RPBE-D3//r2SCAN+rVV10 run on CF2 adsorbed on α-quartz SiO2(10-10) with 7.6 vicinal silanols per nm², coverage 0.76 per nm², reacted: CHOF2 (with OH from the surface, on Si) (remark: the same calculation in r2SCAN+rVV10 missed its lab check; other products may be lower) finished: reactive chemisorption energy, gas-phase reference (negative = exothermic) = -0.90 eV
RPBE-D3//r2SCAN+rVV10 run on SiH2Cl2 adsorbed on fluorinated rutile GeO2(110), with 5.6 terminal F and 5.6 bridging F per nm², coverage 0.93 per nm², reacted: split into SiHFCl2 (with F from the surface, unbound) and H (on Ge), 1 Si-H bond opened (remark: not checked against measurements; depends on the slab's thickness; other products may be lower) finished: reactive chemisorption energy, gas-phase reference (negative = exothermic) = -1.20 eV
r2SCAN+rVV10 run on CF4/β-Si3N4(0001) adsorption system, bare surface, coverage 0.67 per nm², reacted: split into CF2 (on N) and 2 × F (on Si), 2 C-F bonds opened (remark: not checked against measurements; the surface is metastable, as it has a lower form; other products may be lower) finished: reactive chemisorption energy, gas-phase reference (negative = exothermic) = -5.69 eV
RPBE-D3//r2SCAN+rVV10 run on ZrCp(NMe2)3 adsorbed on hydroxylated rutile SnO2(110), with 4.7 terminal OH and 4.7 bridging OH per nm², coverage 0.78 per nm², reacted: ZrC11H24N3 (with H from the surface, on O) (remark: not checked against measurements; depends on the slab's thickness; other products may be lower) finished: reactive chemisorption energy, gas-phase reference (negative = exothermic) = -1.47 eV
RPBE-D3//r2SCAN+rVV10 run on SiMe4 adsorbed on bare bixbyite In2O3(111), coverage 0.56 per nm², reacted: split into SiC3H9 (on O) and CH3 (on O), 1 Si-C bond opened (remark: not checked against measurements; electrons probably enter the slab's conduction band, so it's sensitive to the cell and method; other products may be lower) finished: reactive chemisorption energy, gas-phase reference (negative = exothermic) = -0.77 eV
HSE06-D3//r2SCAN+rVV10 run on NO adsorbed on Si0.5Ge0.5(100), with OH on each dimer's Si and H on its Ge, on alternate sides of the row, coverage 0.82 per nm², reacted: its N on 1 Ge and 1 Si, inserted into a surface bond, and in the surface 1 Ge-Si bond opened (remark: not checked against measurements; one random arrangement of the alloy; other products may be lower) finished: reactive chemisorption energy, gas-phase reference (negative = exothermic) = -1.32 eV
HSE06-D3//r2SCAN+rVV10 run on O3 adsorbed on hydroxylated tetragonal SrTiO3(001), SrO-terminated, with 3.3 OH bridging two Sr and 3.3 lattice OH per nm², coverage 0.83 per nm², reacted: split into O2 (on Sr) and O (on O and Sr), 1 O-O bond opened (remark: not checked against measurements; the real surface's reconstruction is left out; the surface is metastable, as it has a lower form; other products may be lower) finished: reactive chemisorption energy, gas-phase reference (negative = exothermic) = -1.04 eV
rev-vdW-DF2//r2SCAN+rVV10 run on ZrCl4 on Si(111) terminated by one F atom per surface Si atom, coverage 0.87 per nm², reacted: split into ZrFCl3 (with F from the surface, on F) and Cl (on Si), 1 Zr-Cl bond opened (remark: not checked against measurements; an idealized termination; other products may be lower) finished: reactive chemisorption energy, gas-phase reference (negative = exothermic) = -0.37 eV